DFT results

crystal, symmetry, case, method, remark, result
clean InP(110) surface, -, "etch step *In + *PH2 + HF(g) → *In-F + PH3(g) (HF turning PH2 into PH3; once the site has reacted with 2 HF), 1.47 nm² slab model", RPBE//r²SCAN+rVV10, not checked against measurements; a better way to the gas may need less; a higher saddle may lie on the way; the saddle covers only a later part of the step, "effective barrier (largest energy rise from an earlier to a later state along the pathway, including desorption) 0.59 eV"
"bare, siloxane-bridged (0001) surface of α-quartz SiO2", -, "reaction H2 → H* + H* (dissociative adsorption), lateral cell size 1.44 nm²", HSE06-D3(BJ)//r²SCAN+rVV10 with a ωB97M-V cluster correction, not checked against measurements, ΔE_ads of the pre-reaction complex (negative when bound) -0.05 eV
amorphous In-Ga-Zn-O (In:Ga:Zn = 2:3:1), -, pristine, r²SCAN ΔSCF, such values missed their lab check; a learned potential made the glass, "ΔΔE_B(O 1s − Ga 2p), site mean, relative to crystalline β-Ga2O3, averaged over 8 quenched samples -0.24 eV; Δ⟨BE(O 1s) − BE(Ga 2p)⟩ vs. crystalline β-Ga2O3, lowest of 8 quenched samples -0.36 eV; change in mean BE difference (O 1s minus Ga 2p) relative to crystalline β-Ga2O3, upper extreme of 8 quenched samples -0.15 eV; sample-to-sample variation (1σ) of the shift in the average O 1s minus Ga 2p binding-energy separation for 8 quenched samples 0.07 eV; average over 8 quenched samples of the change in the mean O 1s less In 3d binding-energy difference relative to crystalline In2O3 0.18 eV; change in the mean O 1s − In 3d binding-energy difference relative to crystalline In2O3, lowest of 8 quenched samples 0.04 eV"
"hydroxylated rutile SnO2(110), with 4.7 terminal OH and 4.7 bridging OH per nm², after replacing 2.3 OH per nm² by Br", -, 1.29 nm² cell, r²SCAN+rVV10, from a provisional projection; sensitive to the slab's thickness, mean ICOHP for Br-Sn pairs where the added Br binds to 1 Sn -4.31 eV; ICOBI_avg (Br–Sn) for added Br with 1 Br–Sn bonds 0.64
H-Ge(110) surface with each top Ge atom singly terminated, -, "etch step (*Ge)(*GeH)2GeH + H2(g) → (*GeH)2GeH2 + *GeH (H2 breaking the Ge-Ge back bond), 1.36 nm² slab model", HSE06-D3(BJ)//r²SCAN+rVV10 with a ωB97M-V cluster correction, not checked against measurements, ΔE_ads prior to reaction (< 0 when bound) -0.04 eV; energy change on forming the product from the separated reactants 0.57 eV
shorted FeCAP made of (001)-oriented Pca21 Hf0.5Zr0.5O2 and W(110) electrodes, -, "8 cation planes thick, ordered alloy, bcc W strained to fit the film, abrupt single-domain model, polarization counted from cubic fluorite, with 1/2 O added for each outermost cation at its top interface, at the bottom electrode", PBEsol with a finer k-mesh on r²SCAN+rVV10 geometries, the same calculation in r2SCAN+rVV10 missed its lab check; includes any change in the interface's bonding, ferroelectric modulation of the electron barrier height (polarisation away from minus towards the electrode) -0.45 eV
"TiO2(101) (anatase, clean surface)", -, "O atom (bonded to H and C; donating an H bond to O) of intact adsorbed acetic acid, surface coverage 0.86 nm⁻²", r²SCAN ΔSCF on r²SCAN+rVV10 geometries, -, "O 1s BE (vs. E_vac of the adsorbate-free surface, one-point calibration to experiment) 538.99 eV; O 1s CLS relative to the substrate component 3.40 eV; initial-state term of ΔE_B(O 1s) relative to the substrate line 1.36 eV; screening component of the substrate-referenced oxygen 1s binding-energy shift 2.04 eV"
ZrO2, P42/nmc, Zn on Zr's site, HSE06, this charge state isn't settled, distance between Zn and its nearest neighbor O in the +1 charge state 1.97 angstrom; off-center displacement of Zn (charge state +1) 0.24 angstrom; off-center displacement of Zn (charge state 0) 0.17 angstrom
GaAs, -, "Ga_As–Zn_Ga complex, charge 0, spin 1/2, about Cs symmetry, nucleus: As with 4 Ga at 2.45 to 2.46 Å, 4.02 Å from the atom with the most spin, mean of 2 alike", PBEsol on HSE06 geometries, "probably depends on the cell's size; the sign means little, as η is near 1", arsenic-75 quadrupolar coupling constant C_Q 13.5 MHz
wurtzite GaN, P63mc, "Be on Ga's site next to Fe on Ga's site, charge -1, spin 5/2, about C1 symmetry, nucleus: Fe with 4 N at 1.95 to 1.99 Å, part of the defect and with the most spin", DD-PBE0 on HSE06 geometries, "transition-metal guests' couplings missed their lab check; the orbital term is left out, and may be large", ⁵⁷Fe isotropic HFC constant -14.2 MHz; anisotropic ⁵⁷Fe hyperfine coupling constant b (A∥ = a + 2b) 0.07 MHz
"AlP:Si (F-43m, N_Si = 7.6×10²⁰ cm⁻³, 3.12% of Al sites)", -, "periodic dopants in the neutral charge state, lattice vectors of the r2SCAN-relaxed undoped host, spin-orbit effects omitted", TASK on r²SCAN geometries, not checked against measurements, ratio of free-electron concentration to dopant concentration 1
"Si(100)-(2×1), with one NH2 and one H on each dimer, and every NH2 on the same side of the row", -, "gain peak (mostly the Si-H stretch of SiH bonded to three Si) in the infrared difference spectrum (after less before, reacting groups only, field normal to the surface, 20 cm-1 line width) of the step N-H* + Hf(NEtMe)4 → N-Hf(NEtMe)3* + HNEtMe, 1.2 nm² cell", r²SCAN+rVV10, the product may have lower forms, harmonic wavenumber 2181 cm⁻¹